## ScCuSSe(100) slab in C2/m, 12.4 Å slab
PBEsol results
surface energy: 0.4 J/m2

## NaLiTe(010) slab in Pnma, 4.6 Å slab
PBEsol results
ionization energy: 4.3 eV

## HfCoIn5 in P4/mmm
r2SCAN results
lattice constant a: 4.466 Å
lattice constant c: 7.262 Å

## TiV₅Sn₂ in P4̄m2, Hf on the Ti site (Hf_Ti), 1 in every 4 substituted
r²SCAN+SOC results
substitution energy: 0.5 eV

## RbK2IrH6 in Fm-3m, neutral Rb-on-K antisite, 30-atom cell
DD-RSH-CAM results
calculated widest gap near the Fermi level: 6.495 eV
calculated gap between filled and empty levels: 6.495 eV

## Sr₂Au₃Ga₆(101̄0) slab in P6̄2m, 6.8 Å slab
r2SCAN results
work function: 3.3 eV

## In₇GaP₄As₄ in R3m, neutral missing P atom (v_P) (site 1 of 4), 48-atom simulation cell
r2SCAN results
remark: doubtful
net spin moment of the cell: 0.977 μB

## Ag3Zn3Ga2 in C2/m
r²SCAN+SOC results
density of states within about 0.2 eV of the Fermi level: 0.263 states/eV per atom

## Hf₂TaS₄Se₂ in P3m1
r²SCAN+rVV10 results
density of states within about 0.4 eV of the Fermi level: 0.259 states/eV per atom

## TaNiGa in I4mm
PBEsol results
remark: without LO-TO splitting
top optical phonon: 230 cm-1

## Ga2NP, (110) film, about 9 Å thick (on the ordered crystal's own axes), with Sb for the outermost P
r²SCAN-L results
ionization energy: 5.3 eV

## B5As3Sb2 in C2
r2SCAN results
shortest distance between two atoms: 2.074 Å

## Ca₅Ir₃O₁₂ in P6̄2m
PBEsol results
density of states within about 0.4 eV of the Fermi level: 0.518 states/eV per atom

## W₄MoS₆Te₄ in Cm, ultrathin sheet, layer count 2
LDA results
remark: doubtful
ionization energy: 4.5 eV

## CaFe2Ni3 in P6/mmm, neutral Ni vacancy, 36-atom cell
BEEF-vdW results
density of states within about 0.4 eV of the Fermi level: 0.823 states/eV per atom
spin polarisation near the Fermi level: -63.48 %
net spin moment of the cell: 41.81 μB
largest spin moment on one atom: 2.773 μB

## TiCo₄Al₃ in I4/mmm
PBEsol results
density of states within about 0.4 eV of the Fermi level: 0.595 states/eV per atom
spin polarisation near the Fermi level: 19.79 %
largest spin moment on one atom: 0.267 μB